PBEsol on HSE06 geometries predicts that Ga on As's site next to Zn on Ga's site in zinc-blende GaAs in F-43m (charge 0, spin 1/2, about Cs symmetry) (remark: probably depends on the cell's size) has a spin population summed over all As atoms of 0.51 electrons, a spin population summed over all Ga atoms of 0.48 electrons and a spin population summed over all Zn atoms of 0.01 electrons.
hybrid DFT (HSE06) predicts that silicon-site arsenic adjacent to silicon-site gallium (As_Si–Ga_Si) in alpha-quartz silicon(IV) oxide in P3_221 (+1 charge state, S = 1/2, symmetry close to C1) (remark: HSE06, which gave the structure, may spread the hole too far) has a spin population summed over all As atoms of 0.00 electrons, a spin population summed over all Ga atoms of -0.01 electrons, a spin population summed over all O atoms of 1.02 electrons and a spin population summed over all Si atoms of -0.01 electrons.
PBEsol on HSE06 geometries gives As on Ge's site next to a vacancy of Ge in diamond-cubic Ge in Fd-3m (at the measured lattice, charge -2, spin 1/2, about Cs symmetry) (remark: probably depends on the cell's size; sensitive to the k-mesh) a spin population summed over all As atoms of 0.01 electrons and a spin population summed over all Ge atoms of 0.99 electrons.
PBEsol on HSE06 geometries predicts that silicon-site arsenic adjacent to silicon-site magnesium (As_Si–Mg_Si) in 4H-carborundum (4H, charge state +1, S = 1, Si(h) and Si(k) sites, approx. Cs symmetry) has a spin population summed over all As atoms of 0.00 electrons, a spin population summed over all C atoms of 1.78 electrons, a spin population summed over all Mg atoms of 0.08 electrons and a spin population summed over all Si atoms of 0.13 electrons.
hybrid DFT (HSE06) gives nitrogen-site arsenic adjacent to gallium-site manganese (As_N–Mn_Ga) in gallium mononitride (charge state 0, S = 2, approximately C_3v symmetry) a spin population summed over all As atoms of -0.20 electrons, a spin population summed over all Ga atoms of 0.07 electrons, a spin population summed over all Mn atoms of 3.96 electrons and a spin population summed over all N atoms of 0.16 electrons.